Calculated properties

crystal; symmetry; system; theory; result
orthorhombic RaBaSiO4; Pnma, no. 62; -; HSE06; theoretical VBM–CBM gap 6.2 eV
rhombohedral Mg5VO6; R-3m, no. 166; -; r²SCAN; "largest atom-resolved magnetic moment 2.09 μ_B; magnetisation μ0M 0.00 T; energy of the lowest non-ferromagnetic order relative to the ferromagnetic state -404 meV per magnetic atom"
tetragonal TaCoRu2; P4/mmm, no. 123; double counting: fixed, bands: r2scan, kelvin: 600; r2SCAN+DMFT at 600 K with a fixed double counting; magnetic-ion contribution to the states at the poorer edge of the DMFT gap (0 if there is no gap or a wide band sets it) 0.00 %
monoclinic BiMo2O7(O3); P21/m, no. 11; (20-1) facet; r2SCAN+rVV10; E_surf 0.3 J/m²
monoclinic Be3Te8SeO16F12; Pm, no. 6; -; G0W0 with spin-orbit coupling; theoretical VBM–CBM gap 6.0 eV
monoclinic CaAlC2; P21/m, no. 11; -; r2SCAN+rVV10; theoretical VBM–CBM gap 0.7 eV
tetragonal Fe2Ga2Te5; P-4, no. 81; -; r2SCAN+rVV10; theoretical VBM–CBM gap 0.0 eV
W2MoN5; P3; -; r²SCAN; magnetic moment per atom 0.0 Bohr magnetons per atom
monoclinic CsFeSe2; C2/c, no. 15; element: Se, hole: whole; r2SCAN, with a whole hole; "position of the first maximum in the first derivative of the full-core-hole Se K-edge XAS spectrum 12675.9 eV; photon energy of the first Se K-edge NEXAFS peak (FCH) 12683.6 eV; absorption cross-section at the first Se K-edge peak with a full core hole 0.02 Mb; position of the selenium K-edge absorption maximum in the full core-hole (FCH) approximation 12683.6 eV"
triclinic CuZrSbO5; P-1, no. 2; -; r2SCAN+rVV10; "theoretical density 6.53 g/cc; decomposition energy (negative if stable) 85 meV atom⁻¹; cohesive energy of the solid 5.54 eV/atom; density of states at the Fermi level 0.08 per eV per atom"
orthorhombic ScIn2N3; Cmc21, no. 36; -; r²SCAN; theoretical VBM–CBM gap 1.4 eV
hexagonal GdHfB4; P6/mmm, no. 191; -; r²SCAN; formation energy -0.8 eV/atom
monoclinic Zn3SnSe5; Pm, no. 6; -; r2SCAN+rVV10; formation energy -0.7 eV/atom
triclinic NbSeO4; P1, no. 1; -; HSE06+D3; "theoretical smallest valence-to-conduction band separation at the same k-point 1.21 eV; theoretical density 4.25 g/cc"
Bi2O(SO2)S; Cmme; -; r2SCAN+rVV10; theoretical VBM–CBM gap 0.0 eV
monoclinic CrTiSiO5; C2/c, no. 15; -; r2SCAN+U; formation energy -2.9 eV/atom
monoclinic Cu5RuO4; P2/m, no. 10; -; r²SCAN; theoretical VBM–CBM gap 0.0 eV
hexagonal Ca3Ni5(0001) surface; P63/mmc, no. 194; -; r²SCAN; E_surf 0.9 J/m²
orthorhombic ZrTa2O7; Pnma, no. 62; -; r2SCAN+rVV10; atomic volume 12 Å³ per atom
tetragonal ordered Ba0.5Sr0.5TcO3; P4/mmm, no. 123; -; HSE06; magnetic moment per atom 0.0 Bohr magnetons per atom
orthorhombic Ga2MoO6; Pbcn, no. 60; -; r²SCAN; magnetic moment per atom 0.0 Bohr magnetons per atom
tetragonal CaCoN(101) surface; P42/mmc, no. 131; -; GGA-PBEsol; vacuum work function 3.0 eV
trigonal Hf2SiO6; P312, no. 149; -; r²SCAN; magnetic moment per atom 0.0 Bohr magnetons per atom
triclinic Cu2Be2GeO5; P1, no. 1; -; r²SCAN; magnetic moment per atom 0.0 Bohr magnetons per atom
orthorhombic LaMg3N3; Pnma, no. 62; -; r²SCAN; atomic volume 14 Å³ per atom
triclinic Al2MoSe4; P-1, no. 2; no spin; r2SCAN+rVV10; formation energy -0.8 eV/atom
orthorhombic Na2CuO2; Cmc21, no. 36; -; HSE06; atomic volume 12 Å³ per atom
triclinic Bi2SnO6; P-1, no. 2; -; r²SCAN; "theoretical density 8.59 g/cc; decomposition energy (negative if stable) 33 meV atom⁻¹; cohesive energy of the solid 4.10 eV/atom"
monoclinic Y4MnFe2GaO12; P21/c, no. 14; -; r²SCAN; "theoretical density 5.82 g/cc; decomposition energy (negative if stable) 20 meV atom⁻¹; cohesive energy of the solid 6.20 eV/atom"
triclinic GaSnTaS5; P-1, no. 2; -; r2SCAN+rVV10; formation energy -0.8 eV/atom
trigonal BaCa2P2; P-3m1, no. 164; -; HSE06; theoretical smallest valence-to-conduction band separation at the same k-point 2.25 eV
rhombohedral Hg6TiV2S6; R-3, no. 148; double counting: fixed, bands: r2scan, kelvin: 600; r2SCAN+DMFT at 600 K with a fixed double counting, paramagnetic; "paramagnetic DMFT band gap 0.0 eV; m*/m_band (DMFT) 1.49; DMFT Sommerfeld coefficient per mole of formula units 49.3 mJ/(mol K²); largest persistent on-site moment along one axis in the paramagnetic DMFT solution 0.80 μ_B; largest instantaneous local magnetic moment along one axis from DMFT 1.93 μ_B"